Computed values

| crystal | space group | functional | result |
|---|---|---|---|
| tetragonal YCoAsH | P4/nmm | DFT-r2SCAN | saturation magnetization 0.17 T; spin polarization at E_F 18 % |
| orthorhombic Y6InSi2 | Immm | DFT-r2SCAN | saturation magnetization 0.019 T; spin polarization at E_F -4 % |
| RbPuSnCl6 | P312 | r2SCAN+rVV10 | saturation magnetization 0.19 T |
| rhombohedral Na4Np3TiS8 | R-3m | DFT-r2SCAN | saturation magnetization 0.42 T; spin polarization at E_F 100 % |
| orthorhombic Zr3Co6Si5 | Pmmn | DFT-r2SCAN | saturation magnetization 0.18 T; spin polarization at E_F -37 % |
| orthorhombic VCo5Pt6 | Immm | DFT-r2SCAN | saturation magnetization 0.72 T; spin polarization at E_F -39 % |
| rhombohedral CdCrF6 | R-3 | r2SCAN+U | saturation magnetization 0.22 T |
| tetragonal HfCrAl5 | P4/mmm | DFT-r2SCAN | saturation magnetization 0.26 T; spin polarization at E_F -18 % |
| monoclinic La8ZnSi2 | C2/m | DFT-r2SCAN | saturation magnetization 0.022 T; spin polarization at E_F -3 % |
| monoclinic MnIn2Ti2S6 | C2/m | DFT-r2SCAN | saturation magnetization 0.25 T; spin polarization at E_F -16 % |
| monoclinic Li5RuO6 | C2/m | DFT-r2SCAN | saturation magnetization 0.12 T; spin polarization at E_F 100 % |
| Tl2AgNpBr8 | P2/m | r2SCAN+U | saturation magnetization 0.085 T; spin polarization at E_F 1 % |
| rhombohedral AuCrF6 | R-3 | r2SCAN+U | saturation magnetization 0.12 T |
| tetragonal MnPt5Ga | P4/mmm | DFT-r2SCAN | saturation magnetization 0.46 T; spin polarization at E_F -1 % |
| cubic Fe7CoN2 | Fm-3m | DFT-r2SCAN | saturation magnetization 2.25 T; spin polarization at E_F -75 % |
| Ba2ZrVS6 | Fm-3m | DFT-r2SCAN | saturation magnetization 0.052 T; spin polarization at E_F 63 % |
| Ba2YCrO6 | Fm-3m | r2SCAN+U | saturation magnetization 0.084 T |
| V6Ge2P | P-62m | DFT-r2SCAN | saturation magnetization 0.13 T; spin polarization at E_F -14 % |
| rhombohedral Cs2Gd7SiCl18 | R-3 | r2SCAN+rVV10 | saturation magnetization 0.11 T |
| NaCaUBr6 | P-31c | r2SCAN+U | saturation magnetization 0.11 T |
| cubic Ta2MoMn | Fm-3m | DFT-r2SCAN | saturation magnetization 0.12 T; spin polarization at E_F -54 % |
| monoclinic CsReBr6 | C2/c | r2SCAN+rVV10 | saturation magnetization 0.094 T; spin polarization at E_F 100 % |
| tetragonal Cr2ReO6 | P4_2/mnm | r2SCAN+U | saturation magnetization 0.88 T |
| rhombohedral EuNpP2 | R-3m | DFT-r2SCAN | saturation magnetization 1.18 T; spin polarization at E_F 100 % |
| monoclinic KTl2PuF6 | C2/m | DFT-r2SCAN | saturation magnetization 0.28 T |
| MgNi4Rh | F-43m | DFT-r2SCAN | saturation magnetization 0.51 T; spin polarization at E_F -74 % |
| tetragonal LiNiScF6 | P4_2nm | r2SCAN+U | saturation magnetization 0.23 T |
| tetragonal CaY2Al | P4/mmm | DFT-r2SCAN | saturation magnetization 0.076 T; spin polarization at E_F 37 % |
| orthorhombic TiPtGa2 | Cmcm | DFT-r2SCAN | saturation magnetization 0.090 T; spin polarization at E_F 38 % |
| tetragonal V2CrRh9 | P4/mmm | DFT-r2SCAN | saturation magnetization 0.14 T; spin polarization at E_F 31 % |
| monoclinic Ba8RhPd2In | P2/m | DFT-r2SCAN | saturation magnetization 0.016 T; spin polarization at E_F -12 % |
| Ba2Mg2MnF10 | C2/m | r2SCAN+U | saturation magnetization 0.28 T |